Within DFT-PBEsol, Si_Ir at the 60° 1/2⟨110⟩ dislocation in Ir [Fm-3m] (b = 1/2⟨110⟩, line direction ⟨110⟩, slip plane (111), defect spacing of 8.1 Å along the line) is found to have a distance from Si to its nearest atom (at the core) of 2.49 Å, a Löwdin charge of Si (at the core) of -0.23 e, a distance of its best site from the core's centre of 4.0 Å and an excess Voronoi volume of its best site in the clean core of -2.1 %. the reaction Al(CH3)* → Al* + CH3* on Al-terminated θ-CuAl2(001) was studied in r2SCAN+rVV10//rev-vdW-DF2 (remark: this method puts whole depositions too far uphill), where its reaction energy (each species adsorbed separately) equals -0.04 eV. Within DLPNO-CCSD(T)/CBS//B3LYP-D4 plus ωB97M-V/SMD solvation, Ga-P bond breaking by H2O in the water-solvated Ga(OH)<sub>2</sub>(H<sub>2</sub>O)-PH<sub>2</sub> cluster model of GaP (no further explicit waters, etchant at 1 mol/L, hydrolysis) (remark: this method missed its lab check; in ωB97M-V/SMD it lies below a neighboring minimum, so is no barrier from that side; includes the metal's uptake of water; the metal may hold too few waters) is found to have a Gibbs energy of the second transition state relative to the separated reactants (Ga-P breaks, 25 °C) of 17.2 kJ/mol. Within PBEsol ΔSCF on r2SCAN+rVV10 geometries, a surface O atom (bonded to H and Si, and to Al of the adsorbate; donating an H bond to O; 0.1 Å below the adsorbate-free surface's top heavy atom) beside the adsorbed product of the step Al-O-H* + Hf(NMe2)4 → Al-O-Hf(NMe2)3* + HNMe2 (earlier: AlMe3 monomer binds at O-H and loses Me as CH4, then H2O replaces the grafted group's Me with OH, releasing CH4 (twice)) on silanol-terminated SiO<sub>2</sub> (α-cristobalite, (101) face) with 4.9 single ≡Si–OH sites per nm² (adsorbate coverage of 0.61 per nm²) (remark: its lab check passed, but had no case like this; the product may have lower forms) is found to have a core-level O 1s binding energy (from the vacuum level of the adsorbate-free surface, calibrated to one measured line) of 539.83 eV and a core-level O 1s binding-energy shift (relative to the substrate's own line) of 1.89 eV. Within HSE06 on r2SCAN+rVV10 geometries, polar orthorhombic (Pca21) ZrO<sub>2</sub> with Gd on 6.25% of the cation sites and compensating vacancies on 1.56% of the O sites ((001) film, -1% biaxial strain, Zr<sub>30</sub>Gd<sub>2</sub>O<sub>63</sub> SQS cell, homogeneous polarization switching via the tetragonal phase) (remark: not checked against measurements) is found to have a switching barrier of 27.6 meV per formula unit. SiH(NMe2)3 adsorbed on a free monolayer of h-BN (coverage 0.74 × 10¹⁴ cm⁻², molecular state) was studied in r2SCAN+rVV10, where its deformation energy of the surface equals 0.00 eV, its deformation energy of the adsorbate equals 0.02 eV, its interaction energy of the deformed adsorbate and surface equals -0.56 eV and its nonlocal dispersion term of the adsorption energy equals -0.40 eV. Sc3Ni4Ge4 [Immm] (r2SCAN structure, axes a < b < c) was studied in DFT-PBEsol, where its product ρλ of resistivity and mean free path (constant mean free path, along a) equals 16.2 ×10⁻¹⁶ Ω m², its product ρλ of resistivity and mean free path (constant mean free path, along b) equals 31.6 ×10⁻¹⁶ Ω m², its product ρλ of resistivity and mean free path (constant mean free path, along c) equals 21.3 ×10⁻¹⁶ Ω m² and its product ρλ of resistivity and mean free path (constant mean free path, from the conductivity's mean over directions) equals 21.4 ×10⁻¹⁶ Ω m². A pair made of a substitutional Zn impurity and a C interstitial in diamond cubic Si [Fd-3m] (charge -1, spin 1/2, about C2v symmetry, nucleus: Si with 4 Si at 2.36 to 2.37 Å, 4.99 Å from the atom with the most spin, mean of 4 alike) was studied in r2SCAN on HSE06 geometries (remark: a lower, rearranged state exists), where its net spin on the atom (in its Voronoi cell) equals 0.002 electrons. fluorinated bixbyite In2O3(111), with 3.4 bridging F per nm² (1.78 nm² supercell) was studied in r2SCAN+rVV10, where its highest occupied level of the slab's upper half (relative to vacuum) equals -7.25 eV and its lowest unoccupied level of the slab's upper half (relative to vacuum) equals -5.48 eV. Within RPBE//r2SCAN+rVV10, the reaction BCl3(g) + H* → BCl2* + HCl(g) (exchange with a surface group; the two bonds swap partners) at a surface Ge atom on H-passivated Ge(110) (1.36 nm² supercell) (remark: not checked against measurements) is found to have an activation barrier (from the adsorbed state) of 1.94 eV, a transition-state energy (relative to the separated reactants) of 2.09 eV, a reverse barrier (from the adsorbed products) of 1.03 eV and an overall barrier (largest rise from any state to a later one, desorption included) of 2.09 eV. the aqueous cleavage of the Si-O bond of Si(CH3)2-O in the ring Si(CH3)2O(SiH2O)2 (a cluster model of a low-k organosilicate) by water (model with 3 extra explicit waters, reacting directly in pure water without forming an adduct) was studied in LC-ωPBE-D3(BJ)/SMD//B3LYP-D4 (remark: this method missed its lab check; the change with temperature is unreliable), where its log10 of the Eyring rate per bond in s⁻¹ (80 °C, in pure water) equals -8.2 and its log10 of the Eyring rate per bond in s⁻¹ (160 °C, in pure water) equals -5.8. gaseous Rh(acac)(CO)⁺ (doublet, cation of: (acetylacetonato)(carbonyl)rhodium) was studied in ωB97X-D3(BJ), where its Rh-O distance (center to ligand) equals 1.936 Å, its Rh-C distance (center to ligand) equals 1.994 Å, its smallest C-Rh-O angle equals 88 degrees, its largest C-Rh-O angle equals 177 degrees and its O-Rh-O angle equals 95 degrees. Within harmonic transition-state theory on RPBE//rev-vdW-DF2, N atom transfer from adsorbed CH<sub>3</sub>C(CH<sub>2</sub>)(CH<sub>3</sub>)N to the Al-terminated Al<sub>3</sub>Ta(110) surface, leaving CH<sub>3</sub>C(CH<sub>2</sub>)CH<sub>3</sub>* is found to have a log10 of the forward rate constant in s⁻¹ (200 °C) of 7.5, a log10 of the forward rate constant in s⁻¹ (300 °C) of 8.6, a log10 of the forward rate constant in s⁻¹ (400 °C) of 9.4 and a log10 of the backward rate constant in s⁻¹ (300 °C, per site at unit coverages) of 6.5. EtCpH* → EtCp* + H* on the Ru(10-11) surface (EtCpH: 1-ethylcyclopentadiene) was studied in rev-vdW-DF2, where its C-H distance in the transition state (breaking bond) equals 1.33 Å, its magnitude of the transition state's imaginary frequency (rigid slab) equals 277 cm-1, its net Bader charge on the adsorbate in the transition state equals -0.39 e and its zero-point correction to the forward barrier equals -0.05 eV. Within LDA on r2SCAN+rVV10 geometries, W(Hf) substitutional point defect at the 180° domain wall with (010) wall plane in FE orthorhombic Pca2_1 HfO<sub>2</sub> (Pbca-type wall (tetragonal X<sub>2</sub>⁻ mode changes sign, polar layers in register), net charge +2, defect at fractional position (0, 0, 0) of the nonpolar parent, wall area 53 Å² per defect) (remark: not checked against measurements; uncorrected for its images' field, which can attract the wall) is found to have a binding energy to the wall (positive if they attract) of -0.009 eV and a size of its energy difference between the two domains of 0.001 eV. (001)-oriented polar orthorhombic Hf<sub>0.5</sub>Zr<sub>0.5</sub>O<sub>2</sub> (space group Pca2_1) between short-circuited (110)-oriented molybdenum electrodes (8 cation planes thick, ordered alloy, bcc Mo strained to fit the film, abrupt single-domain model, polarization counted from cubic fluorite, with 1 O removed for each outermost cation at its top interface, polarized away from the top interface) was studied in r2SCAN+rVV10 (remark: not checked against measurements; includes any change in the interface's reconstruction), where its energy change from the stoichiometric interface (relative to O2 at 0 K, uncorrected) equals 4.58 eV per O removed. the gas-phase dissociative electron attachment e⁻ + NbCl4(SMe) → NbCl3(SMe)⁻ + Cl was studied in r2SCAN-D4//ωB97X-D3(BJ) (remark: not checked against measurements), where its thermochemical threshold energy at 0 K equals 1.14 eV. The reaction Mo(PhEt)2 → C16H19Mo* + H* (by C-H scission; Mo(PhEt)2 = bis(ethylbenzene)molybdenum) at a full inhibitor layer of trimethoxy(propyl)silane (bound by Si(nPr)(OMe)3 → SiC5H13O2* + CH2O* + ½ H2; 2.0 per nm²) on bare W(110) slab (surface cell area 1.48 nm²) was studied in r2SCAN+rVV10 (remark: the inhibitors move aside, over an unknown barrier), where its reacting C-H distance at the transition state equals 1.53 Å, its reacting H-W distance at the transition state equals 2.93 Å and its reacting C-W distance at the transition state equals 2.54 Å. An O atom (bonded to 3 Ga; 2.80 Å from the defect) at an O vacancy (charge 0; the missing O was bonded to 2 Ga and 2 Zn; nearest metals Ga at 1.2 Å, Zn at 1.8 Å, Zn at 1.9 Å, Ga at 2.6 Å and Ga at 2.9 Å) in a-InGaZnO<sub>4</sub> at a low density of 5.53 g/cm³ was studied in LAK on r2SCAN geometries (remark: such values missed their lab check; a learned potential made the glass), where its quadrupole coupling C_Q of ¹⁷O equals 5.87 MHz. The reaction C3H7Cl2Si* + H2 → C3H8Cl2Si + H* at a full inhibitor layer of trichloro(propyl)silane (bound by Si(nPr)Cl3 → SiC3H7Cl2* + Cl*; 2.0 per nm²) on bare Cu(111) slab (supercell area 1.48 nm², p<sub>gas</sub> = 10 Pa) was studied in transition-state theory on r2SCAN+rVV10 (remark: this method missed its lab check on layers' densities and losses), where its log10 of the net rate per site in s⁻¹, ignoring competing reactions (150 °C) equals -4.2, its log10 of the net rate per site in s⁻¹, ignoring competing reactions (250 °C) equals -2.3, its log10 of the net rate per site in s⁻¹, ignoring competing reactions (350 °C) equals -1.2 and its log10 of the net rate per site in s⁻¹, ignoring competing reactions (450 °C) equals -0.5. A pair made of C on the O site and a H interstitial in β-Ga<sub>2</sub>O<sub>3</sub> [C2/m] (defect charge +1, O site with CN = 3, host d(O–Ga) = 1.84–1.94 Å) was studied in DFT-r2SCAN, where its Bader charge of Ga (mean over 2 atoms 3.8 Å from the defect's centre) equals 1.90 e and its Bader charge of O (one atom 4.0 Å from the defect's centre) equals -1.28 e. Within DFT-r2SCAN, Au on the Hf site in monoclinic HfO<sub>2</sub> [P2<sub>1</sub>/c] (charge +1, atom: O with 1 Au at 1.98 Å and 2 Hf at 2.10 to 2.13 Å, 2.0 Å from the defect) is found to have a Bader charge of O (ground state) of -1.02 e and a change in the Bader charge of O (from the perfect crystal) of 0.27 e. Within B2GP-PLYP-D3(BJ)//ωB97X-D3(BJ), the gas-phase dissociative electron attachment e⁻ + SiMe2(OSiMe3)2 → (CH3)2SiOSi(CH3)2OSi(CH3)3 + CH3⁻ (parent molecule: octamethyltrisiloxane) (remark: not checked against measurements) is found to have a thermochemical threshold energy at 0 K of 3.96 eV. The reaction SiH2Cl2(g) → SiHCl2* + H* (dissociative adsorption) at the two atoms of one dimer (bare Ge and bare Ge) on clean silicon (001) surface with a 2×1 reconstruction (2.36 nm² supercell) was studied in transition-state theory on RPBE//r2SCAN+rVV10 (remark: r2SCAN+rVV10 missed its lab check on barriers), where its log10 of the rate of crossing the barrier in s⁻¹ (from the gas at 1 Torr, per free site, 400 °C) equals -4.7, its log10 of the rate of crossing the barrier in s⁻¹ (from the gas at 1 Torr, per free site, 600 °C) equals -3.3, its log10 of the rate of crossing the barrier in s⁻¹ (from the gas at 1 Torr, per free site, 800 °C) equals -2.4 and its log10 of the rate of crossing the barrier in s⁻¹ (from the gas at 1 Torr, per free site, 1000 °C) equals -1.7. Within DFT-PBEsol, (Al, F) co-doped rutile TiO<sub>2</sub> with 1 Al replacing Ti and 1 F replacing O in 8 formula units (lowest-energy configuration found, (110) film under 0% biaxial strain, space group Cm, ideal rutile axes with a ≤ b) (remark: the same calculation in r2SCAN+rVV10 missed its lab check; the cell is polar, so this may be a frozen ferroelectric's response; r2SCAN+rVV10 missed a lab check of how strain shifts anatase's soft mode; undoped rutile TiO2 comes out much too soft) is found to have a soft-mode frequency along a of 91 cm-1, a soft-mode frequency along b of 91 cm-1, a soft-mode frequency along c of 91 cm-1, a soft-mode share of the ionic permittivity along a of 0.12, a soft-mode share of the ionic permittivity along b of 0.12 and a soft-mode share of the ionic permittivity along c of 0.12. Within optB88-vdW//rev-vdW-DF2, the reaction RuO4* → RuO3* + O* on Al-terminated RuAl(100) precovered with 16.7 O per nm² (supercell area of 1.07 nm²) (remark: the same calculation in rev-vdW-DF2 missed its lab check on clean surfaces' barriers; the layer has a lower arrangement that the search missed; the surface itself rearranges; the layer rearranges into a lower form than its reference; a reactant or product has no intact minimum; it binds differently on the clean surface) is found to have an energy of the transition state less that on the clean surface, both relative to the gas of 3.63 eV. Within rev-vdW-DF2, the reaction HCN* → CN* + H* on Si-terminated ZrSi2(021) (axes c < a < b) (remark: the surface itself rearranges) is found to have a C-H distance in the transition state (breaking bond) of 1.64 Å, a magnitude of the transition state's imaginary frequency (rigid slab) of 1100 cm-1, a net Bader charge on the adsorbate in the transition state of -2.27 e and a zero-point correction to the forward barrier of -0.17 eV. Within transition-state theory on r2SCAN+rVV10, the reaction O-AlMe(OiPr)* + H2O → O-Al(OH)(OiPr)* + CH4 (co-reactant's ligand exchange; following O-H* + AlMe2(OiPr) → O-AlMe(OiPr)* + CH4; the grafted Al is bonded to one O and one OH of the surface) on hydroxylated α-Al<sub>2</sub>O<sub>3</sub> substrate, (0001) face, bridging OH site density 15.3 nm⁻² (1.37 nm² supercell) (remark: this method missed its lab check on barriers) is found to have a log10 of the rate of crossing the barrier in s⁻¹ (from the gas at 1 Torr, per free site, 100 °C) of 3.6, a log10 of the rate of crossing the barrier in s⁻¹ (from the gas at 1 Torr, per free site, 200 °C) of 3.1, a log10 of the rate of crossing the barrier in s⁻¹ (from the gas at 1 Torr, per free site, 300 °C) of 2.9, a log10 of the rate of crossing the barrier in s⁻¹ (from the gas at 1 Torr, per free site, 400 °C) of 2.7, a log10 of the rate constant of crossing the barrier in s⁻¹ (from the adsorbed state, 100 °C) of 4.1 and a log10 of the rate constant of crossing the barrier in s⁻¹ (from the adsorbed state, 200 °C) of 5.8. Within r2SCAN with semicore states, an O atom (bonded to 3 In and 1 Zn at 2.10 to 2.20 Å) in amorphous In-Ga-Zn oxide (In:Ga:Zn = 10:1:1) (defect-free, quenched sample 1) (remark: such values missed their lab check; a learned potential made the glass) is found to have a quadrupole coupling C_Q of ¹⁷O of -1.91 MHz. hydrogen interstitial (H_i) in amorphous In-Zn oxide with In:Zn = 1:1 (site-averaged) was studied in HISS + transition-state theory with r2SCAN prefactors (remark: a learned potential made the glass; not checked against measurements; in r2SCAN it would probably ionise first at some sites; a larger cell would probably lower r2SCAN's barrier at some sites), where its log10 of the lowest-barrier hop's rate per second (charge -1, H moves among the metals, at 100 °C) equals 1.5, its log10 of the lowest-barrier hop's rate per second (charge -1, H moves among the metals, at 250 °C) equals 4.8 and its log10 of the lowest-barrier hop's rate per second (charge -1, H moves among the metals, at 400 °C) equals 6.5. antipolar orthorhombic (Pbca) Hf0.5Zr0.5O2 with Ti on 6.25% of the cation sites (clamped to the polar phase's (111) plane at -2% biaxial strain, in its own lowest orientation, one quasi-random Hf15Zr15Ti2O64 cell) was studied in r2SCAN+rVV10, where its volume per cation site equals 32.28 Å³ and its mean in-plane stress (positive if tensile) equals -7.5 GPa. Within DFT-r2SCAN, an O atom (bonded to 1 Ga and 2 Zn; 2.45 Å from the defect) at interstitial H (charge +1; as a hydroxyl; nearest metals Zn at 2.6 Å, In at 2.8 Å, Zn at 2.8 Å, In at 2.9 Å and Ga at 3.0 Å) in amorphous indium gallium zinc oxide with an atomic ratio of In:Ga:Zn = 5:1:3 (remark: not checked against measurements; a learned potential made the glass; includes a lasting rearrangement of the glass; without the cell's charged background, about 0.2 eV higher per unit of positive charge; with the core hole its sign may differ) is found to have an initial-state O 1s binding-energy shift (relative to its element's mean in the defect-free film) of 0.00 eV and an initial-state O 1s binding-energy shift (relative to the same atom without the defect) of 0.14 eV.